Computed values

PtAl2 (Fm-3m), Au on Al's site by PBEsol on r2SCAN geometries (remark: not checked against measurements) => defect formation energy of dissolved Au, chemical potentials fixed by bulk Au and bulk Al 1.30 eV
WC (tungsten monocarbide) (P-6m2), K dopant on a W site (KW) by optB86b-vdW on r2SCAN geometries (remark: not checked against measurements; may not be converged with the cell's size) => defect formation energy of dissolved K, chemical potentials fixed by bulk K and bulk W 10.66 eV
an extra Ru atom in amorphous La2Hf2O7, charge 0, mean over cells' lowest sites by DFT (r2SCAN) (remark: not checked against measurements; a learned potential made the glass) => solution energy relative to bulk Ru 2.91 eV, solution energy relative to a free Ru atom -3.37 eV
TiSi2 (titanium disilicide) (Cmcm), Rh dopant on a Si site (RhSi), the lowest of the inequivalent sites by RPBE on r2SCAN geometries (remark: not checked against measurements) => defect formation energy of dissolved Rh, chemical potentials fixed by bulk Rh and bulk Si -0.83 eV
an extra Fe atom in amorphous Si3N4, charge +2, Fermi level at mid-gap, mean over cells' lowest sites by DD-PBE0 on r2SCAN geometries (remark: not checked against measurements; a learned potential made the glass; the guest binds to a flaw of the glass in some cells) => solution energy relative to a free Fe atom -2.52 eV
one excess Hf atom in hydrogenated a-SiN at 20 at.% H, charge +3, Fermi level at mid-gap, mean over cells' lowest sites by HSE06 on r2SCAN geometries (remark: not checked against measurements; the glass is a bond-switching model; the guest binds to a flaw of the glass in some cells) => solution energy relative to a free Hf atom -3.69 eV
an extra Ni atom in amorphous GeO2, charge 0, mean over cells' lowest sites by HSE06 on r2SCAN geometries (remark: not checked against measurements; a learned potential made the glass) => solution energy relative to a free Ni atom -3.22 eV
TaN (tantalum(III) nitride) (P-6m2), vanadium interstitial by optB86b-vdW on r2SCAN geometries (remark: not checked against measurements) => solution energy of V relative to bulk V 9.28 eV